Simulation summary

r2SCAN molecular dynamics run on Si3N4 (silicon nitride), nitrogen recoil atom, β-Si3N4 structure, on a threefold axis, bonded to 3 Si, 182-atom cell at 0 K, kicked along [-0.73 0.22 0.51 1], 40° from pointing at a bonded neighbour, on a line that passes 0.4 Å from the Si atom 4.3 Å ahead (remark: not checked against measurements) finished: energy stored in the relaxed damage (after a recoil of 15.7 eV) = 6.24 eV, energy stored in the relaxed damage (after a recoil of 17.2 eV) = 6.24 eV, energy stored in the relaxed damage (after a recoil of 20.6 eV) = 6.24 eV, energy stored in the relaxed damage (after a recoil of 24.8 eV) = 6.24 eV, energy stored in the relaxed damage (after a recoil of 32.6 eV) = 8.39 eV, energy stored in the relaxed damage (after a recoil of 35.7 eV) = 10.55 eV
r²SCAN run on SiO2 (silica), oxygen recoil atom, alpha-quartz phase, 2 bonds to Si, simulation cell of 180 atoms at 0 K, initial velocity roughly 3° from [0001] and 68° from head-on to a bonded neighbour, O atom 3.0 Å forward along that line and 1.2 Å off it, one run with recoil energy 14.3 eV (remark: not checked against measurements) finished: energy stored in the relaxed damage = 7.82 eV